- CH3CH2OH* → CH3CH2O* + H* on Ru(0001) at a p-cymene precoverage of 0.6 nm⁻², 1.59 nm² cell, cymene: p-cymene: harmonic transition-state theory on r²SCAN+rVV10//rev-vdW-DF2 (remark: the same calculation in rev-vdW-DF2 missed its lab check on clean surfaces' barriers; any barrier to entering the layer is left out) log10 of the unblocked reaction probability per gas-surface encounter at 300 °C (no blocking by the layer) 0.0
- hexagonal TaSi2 (P6222, no. 180), palladium impurity atoms dissolved, rich limits set by the pure elements or spontaneous vacancies, ignoring other compounds: DFT (r2SCAN) (remark: not checked against measurements) equilibrium Ea for interstitial diffusion from the ground-state site, Ta-rich 4.54 eV, equilibrium Ea for interstitial diffusion from the ground-state site, Si-rich 3.85 eV
- the reaction SiH2OC(CH3)(CHC(CH3)(O))* → SiHOC(CH3)(CHC(CH3)(O))* + H* on Co(0001): harmonic transition-state theory on RPBE//rev-vdW-DF2 (remark: the barrier may be far too high, as the path may not begin at the reactant's lowest pose) log10(k1/s⁻¹), forward step, T = 200 °C 10.7, log10(k1/s⁻¹), forward step, T = 300 °C 11.1, log10(k1/s⁻¹), forward step, T = 400 °C 11.4, log10 of the backward rate constant in site⁻¹ s⁻¹ at 300 °C and unit coverages 9.8
- cubic ZnS (F-43m, no. 216), S-core 30° Shockley partial with S on the Zn site,, Burgers vector 1/6⟨112⟩, line along ⟨110⟩, glide plane (111), core structure: glide set, unreconstructed, one defect per 15.2 Å of line: dielectric-dependent r²SCAN hybrid on r²SCAN geometries (remark: the same calculation in r2SCAN missed its lab check in Si; the clean core has a lower form, which was corrected for; the core shifts or is rebuilt, so it depends on the defects' spacing) binding energy to the dislocation in charge state 0 (positive = attractive) 1.41 eV
- alpha-Al2O3, oxygen–germanium complex (O_{i}–Ge_{Al}), charge 0, spin 1/2, about C1 symmetry, nucleus: Al with 6 O at 1.82 to 2.13 Å, 1.85 Å from the atom with the most spin: DD-PBE0 on HSE06 geometries (remark: this charge is never the stable one) quadrupole coupling constant CQ(²⁷Al) -9.07 MHz, spin density integrated over the atom's Voronoi cell -0.005 electrons
- 4H-SiC, vacancy–phosphorus complex (V_{C}–P_{C}), on the hexagonal site of C and the hexagonal site of C, net spin 1 μB at charge 0 and 0 μB at charge -1: HISS (remark: one charge is never the lowest (negative U); other motions may carry the capture; the carrier moves to other atoms on the way, and a lower barrier may exist; such barriers missed their lab check, and real ones can be far lower) Marcus barrier for hole capture in charge state -1 0.96 eV
- hydroxylated (101) face of α-cristobalite SiO2 with 4.9 OH nm⁻² present as single silanols, band of the Si-O stretch of O bonded to Mo and Si (mixed with the rock of CH3 bonded to N; one mode per cell) at the reacting site after the step O-H* + Mo(NtBu)2(NMe2)2 → O-Mo(NtBu)2(NMe2)* + HNMe2, 1.6 nm² cell: rev-vdW-DF2 (remark: such values missed their lab check in r2SCAN+rVV10; the product may have lower forms) vibrational frequency in the harmonic approximation 1029 cm-1
- β-Si3N4(0001) with NH2 and NH coverages of 6.0 and 6.0 nm⁻², etch step (*N)SiF3 + Cl2(g) → *NCl + SiClF3(g) (Cl2 breaking the last Si-N back bond; once the site has reacted with 2 HF; the site also has a dative bond), 1.50 nm² cell: r²SCAN+rVV10 (remark: other bonds change too; the reference surface relaxed to a lower form) E_HOMO of the reacted slab (E_vac = 0, any gas product removed) -4.38 eV, E_LUMO of the reacted slab (E_vac = 0, any gas product removed) -1.38 eV, change in outward dipole moment per cell after the reaction step and removal of any gaseous product, relative to the surface before the step 0.49 e Å
- amorphous In-Ga-Zn oxide (In:Ga:Zn = 2:3:1), O atom (neighbours Ga at 1.86 Å (which has 4 O), Ga at 1.91 Å (3 O), In at 2.13 Å (5 O); 2.89 Å from the defect) at an O vacancy holding one H (charge 0; as H on metal; the missing O was bonded to 1 In, 2 Ga and 1 Zn; nearest metals Ga at 1.8 Å, Ga at 2.2 Å, In at 2.4 Å, Zn at 2.9 Å and Ga at 3.6 Å): HSE06 on r²SCAN geometries (remark: not checked against measurements; a learned potential made the glass; it may ionize in a larger cell; this form is never the stable one in HSE06) ¹⁷O a_iso -77.0 MHz, smallest-magnitude ¹⁷O A-tensor principal component -65.0 MHz, ¹⁷O hyperfine tensor eigenvalue of second-largest magnitude -65.0 MHz, principal ¹⁷O hyperfine coupling constant of largest magnitude -101 MHz
- the reaction Ru(tmm)* → Ru(CH2C(CH)CH2)* + H* on Al/Ru-terminated RuAl(110), tmm: trimethylenemethane: harmonic transition-state theory on rev-vdW-DF2 (remark: this method missed its lab check on barriers) log10(k1/s⁻¹), forward step, T = 200 °C 11.2, log10(k1/s⁻¹), forward step, T = 300 °C 11.6, log10(k1/s⁻¹), forward step, T = 400 °C 11.8, log10 of the backward rate constant in site⁻¹ s⁻¹ at 300 °C and unit coverages 9.0
- clean Al(111), ordered monolayer of the thiol C4H10S (R-SH → RS* + ½ H2, R = butyl), 3.63 molecules per nm², 1 per cell: rev-vdW-DF2 (remark: this kind of calculation missed its lab check) coating thickness t (highest atom of the surface before coating to highest atom of the monolayer, H ignored) 5.5 Å
- the gas-phase ligand exchange TaH3I2 + AlH3 → TaH4I + AlH2I: ωB97X-D3(BJ) r_Ta–H (new bond in product 1) 1.75 Å, Ta–H Mayer bond order in the first product (new bond) 0.97, Hirshfeld atomic charge of tantalum in product 1 0.52 e, interatomic distance R(Al-I) of the newly created bond in the second product 2.45 Å, Mayer bond order of the second product's new aluminum–iodine bond 1.20, Hirshfeld charge on Al in the second product 0.46 e